Computed values

Calculations on the reaction Hf(N(CH3)2)3(NH)* → Hf(N(CH3)2)3N* + H* on Hf/N-terminated HfN(100) with rev-vdW-DF2 (remark: this method missed its lab check) yield a barrier height from the adsorbed reactant to the transition state of 1.60 eV. Calculations on Mg on In's site next to Zn on In's site in bixbyite In2O3 in Ia-3 (charge -1, spin 1/2, on the In site with 6 O at a mean 2.18 Å and the In site with 6 O at a mean 2.19 Å, about C1 symmetry, nucleus: O with 1 Zn at 2.10 Å, 1 Mg at 2.12 Å and 2 In at 2.14 to 2.20 Å, 2.87 Å from the atom with the most spin) with HSE06 (remark: this charge is never the stable one) yield a smallest-magnitude principal value of the ¹⁷O hyperfine tensor of -0.02 MHz, an intermediate-magnitude principal value of the ¹⁷O hyperfine tensor of 0.11 MHz, a ¹⁷O HFC principal value Aii (greatest in magnitude) of -20.1 MHz and a core-polarisation term of the isotropic ¹⁷O HFCC of 5.60 MHz. Calculations on gaseous Mg(OH)(OtBu) (name: (tert-butoxo)(hydroxo)magnesium) with binary-encounter-Bethe (BEB) theory on G0W0 levels//ωB97X-D3(BJ) (remark: this method missed its lab check) yield a maximum total electron-impact ionization cross section of 18.5 Å². With HSE06+D3(BJ), we obtain for S on O's site near the interface of amorphous HfO2 on monolayer MoS2 (1.4 Å into the amorphous HfO2 from interface 2, at a site bonded to 4 Hf, Fermi level at the VBM of monolayer MoS2, against orthorhombic S8 and O2 molecules) (remark: one site in one model; includes a wider rearrangement of the stack; not checked against measurements) a formation energy (q = +1) of 2.78 eV and a formation energy (q = 0) of 3.79 eV. Calculations on MgZnO2 (Pmc21) with Sn on 12.5% of the Mg sites (2.6×10²¹ cm⁻³) (ordered alloy, periodic array of neutral dopants, at the undoped r2SCAN lattice) with r2SCAN (remark: not checked against measurements; the host is distorted throughout the cell) yield a mean stress-free linear lattice strain of 0.866 %, a fractional change in lattice parameter a upon cell relaxation of 0.302 %, a lattice strain along b if the cell were freed of 0.412 %, a strain along the c axis if the cell were allowed to relax of 1.883 %, a linear lattice dilation per unit dopant density of 3.27 Å3 and a calculated strain-only band gap change ΔEg on doping of -0.103 eV. Calculations on interstitial H in amorphous In-Hf-Zn oxide (In:Hf:Zn = 3:1:2) (145-atom sample no. 4) with r2SCAN + transition-state theory (remark: a learned potential made the glass; not checked against measurements) yield a D(H⁺)/D(D⁺) at 100 °C of 3.9, a D(H⁺)/D(D⁺) at 200 °C of 2.5, a D(H⁺)/D(D⁺) at 300 °C of 1.9 and a D(H⁺)/D(D⁺) at 400 °C of 1.7. Calculations on vanadium incorporated on the Zr sublattice in monoclinic ZrO₂ (net magnetization 1 μB (q = 0), 2 μB (q = -1)) with DD-r2SCAN (remark: the carrier changes its orbital on the way; the host also self-traps holes; such barriers missed their lab check, and real ones can be far lower) yield a Marcus barrier for hole capture in charge state -1 of 0.34 eV. With ωB97M-V/SMD//B3LYP-D4, we obtain for the aqueous cleavage of the P-O bond of PO(OH)2-OPO(OH)2 (a cluster model of phosphosilicate glass) by F⁻ (3 additional explicit water molecules, 1 M etchant, associative mechanism) (remark: this method missed its lab check) a free energy of activation ΔG_act (25 °C, max. rise from reactants or any prior minimum) of 87.5 kJ/mol and a log10 of the per-bond transition state theory rate in s⁻¹ at 25 °C in 1 M etchant of -2.5. With PW6B95-D3(BJ)//ωB97X-D3(BJ), we obtain for the gas-phase oxidative-addition pathway from W(CO)₅ + HBr to WHBr(CO)₅ (remark: the same calculation in ωB97M-V missed its lab check on activation energies; part of the path wasn't followed, so the barrier may be higher) a 298 K enthalpy of the transition structure for elementary step 1 of 2 on the singlet PES relative to infinitely separated reactants of -53.8 kJ/mol. Calculations on the intermediate in the aqueous oxidation of the Si-H bond of Si(SiH3)(OH)2-H (a cluster model of silicon) by H2O2 with NH3 (3 further explicit waters, etchant at 1 mol/L, its parts already together, multistep oxidation; at this point: adduct) with B3LYP-D4/C-PCM yield a Si(central)–H(leaving) bond length of 1.496 Å. Calculations on the reaction BCl3(g) → BCl2* + Cl* (dissociative adsorption) at two bonded surface atoms (bare Ge and bare Ge) on Ge(110) with H termination away from the reaction site (surface cell area 1.36 nm²) with transition-state theory on rev-vdW-DF2//r2SCAN+rVV10 (remark: r2SCAN+rVV10 missed its lab check on barriers; a barrierless path may exist) yield a base-10 logarithm of the per-site rate (s⁻¹, per free site) of barrier crossing from the gas at 1 Torr and 300 °C of 3.3, a base-10 logarithm of the per-site rate (s⁻¹, per free site) of barrier crossing from the gas at 1 Torr and 400 °C of 3.1, a base-10 logarithm of the per-site rate (s⁻¹, per free site) of barrier crossing from the gas at 1 Torr and 500 °C of 3.0, a log k (base 10, s⁻¹) referenced to the adsorbed state, T = 300 °C of 11.5, a log k (base 10, s⁻¹) referenced to the adsorbed state, T = 400 °C of 11.5 and a log k (base 10, s⁻¹) referenced to the adsorbed state, T = 500 °C of 11.6. Calculations on one Mo atom replacing one Al atom 2.9 Å under the Al-terminated (100) face of NiAl with RPBE on rescaled rev-vdW-DF2 geometries (remark: the same calculation in rev-vdW-DF2 missed its lab check on pure metals; the clean slab may be magnetic) yield a Mo-for-Al substitution energy vs. solid molybdenum and aluminum of 2.10 eV.